DFT results

rev-vdW-DF2 predicts that an ordered monolayer of the thiol C6H5F9S (R-SH → RS* + ½ H2, R = 1H,1H,2H,2H-perfluorohexyl) on bare Ru(0001) surface (Γ = 2.65 molecules nm⁻², 1/cell) (remark: this kind of calculation missed its lab check; such changes were mostly too negative) has a work function shift ΔΦ on coating of -0.32 eV.